r2SCAN+rVV10 gives a free-standing (011) film of 8 cation layers cut from polar orthorhombic (Pca21) ZrO2 (polar axis c, with 1 × (O replaced by 2 Cl) on each face per 38 Å² cell, faces named by its polarization as cut) (remark: not checked against measurements; the film left that phase as it relaxed, and what it became depends on the search) an excess stress per face along the cell's 5.27 Å edge (positive if tensile) of 1.14 N/m, an excess stress per face perpendicular to the cell's 5.27 Å edge (positive if tensile) of 1.40 N/m and a magnitude of the shear excess stress per face along the cell's 5.27 Å edge of 0.19 N/m.